DFT results

wurtzite GaN with Be on 8.33% of the cation sites and Hf on 8.33% of the cation sites, stress-free, one quasi-random Ga40Be4Hf4N48 cell, uniform polarization reversal through the layered hexagonal structure / DFT-PBEsol (remark: the same calculation in r2SCAN+rVV10 missed its lab check; real films switch at far lower fields) / intrinsic coercive field from the maximum slope of the switching path, forward 28.2 MV/cm / intrinsic switching field from the maximum slope of the energy path, backward 28.7 MV/cm
TaC (Fm-3m), Sn migration by the vacancy mechanism, on C's site, paired with a vacancy of C / optB86b-vdW on r²SCAN geometries (remark: not checked against measurements; activation energies built on it missed their lab check) / barrier to long-range 3D migration 3.39 eV / highest transition-state energy among the impurity hops, referenced to the ground-state impurity–vacancy complex 3.22 eV
amorphous oxide with a metal composition of In:Ga:Zn = 1:3:2, Ga atom (neighbours O at 1.83, 1.86 and 1.96 Å; H at 1.56 Å; nearest metal Ga at 2.90 Å; 1.56 Å from the defect) at an O vacancy holding two H (charge +2; as one H on metal and a hydroxyl; the missing O was bonded to 2 Ga and 2 Zn; nearest metals Zn at 1.5 Å, Ga at 1.9 Å, Zn at 2.2 Å, Ga at 2.3 Å and Ga at 3.3 Å) / HSE06 on r²SCAN geometries (remark: such values missed their lab check; a learned potential made the glass) / C_Q(⁷¹Ga) 27.7 MHz / EFG asymmetry parameter η 0.40
amorphous oxide with a metal composition of In:Ga:Zn = 1:1:4, Ga atom (bonded to 4 O at 1.83 to 1.87 Å), defect-free, quenched sample 5 / LAK on r²SCAN geometries (remark: such values missed their lab check; a learned potential made the glass) / C_Q(⁷¹Ga) 7.9 MHz
extra molybdenum atom in sp² amorphous BN, charge +3, Fermi level at mid-gap, mean over cells' lowest sites / HSE06 on r²SCAN geometries (remark: not checked against measurements; the glass is a bond-switching model; the guest binds to a flaw of the glass in some cells; the glass settled further in some cells) / solution energy with a gas-phase Mo atom as reference -0.39 eV
amorphous oxide with a metal composition of In:Ga:Zn = 1:3:6, O atom (bonded to 4 Zn; 3.22 Å from the defect) at an O vacancy (charge +2; the missing O was bonded to 1 Ga and 2 Zn; nearest metals Zn at 2.3 Å, Zn at 2.4 Å, Zn at 2.9 Å, Ga at 3.0 Å and Ga at 3.1 Å) / LAK on r²SCAN geometries (remark: such values missed their lab check; a learned potential made the glass; includes a lasting rearrangement of the glass) / C_Q (e²qQ/h) of ¹⁷O 2.45 MHz
near-interface Ga vacancy, HfO2 on (110) GaAs, 5.0 Å into the GaAs from interface 2, the lower (110) face of GaAs against HfO2, at a site bonded to 4 As / HISS (remark: one site in one model; shallow levels aren't counted; the defect moves or rebonds away from this site) / stable charge state at the VBM of GaAs 3 e / q(EF = E_CBM), GaAs -3 e
the aqueous oxidation of the Si-Si bond of Si(OH)3-Si(OH)3 (a cluster model of silicon) by peracetic acid, 3 further explicit waters, etchant at 1 mol/L, multistep oxidation / r²SCAN-D4/SMD//B3LYP-D4 (remark: this method missed its lab check) / G_rel of the reactant complex (RC) at 25 °C, with the infinitely separated reactants set to zero 3.0 kJ/mol / G_rel of the 1st TS (forming Si–O bond, 25 °C, zero at separated reactants) 72.1 kJ/mol / Gibbs free energy of the intermediate (adduct) relative to the separated reactants at 25 °C 46.7 kJ/mol / G_rel of TS2 (Si–O formation + Si–Si scission + O–O scission + H transfer, 25 °C, zero at isolated reactants) 38.3 kJ/mol / Gibbs free energy of the product complex relative to the separated reactants at 25 °C -585.4 kJ/mol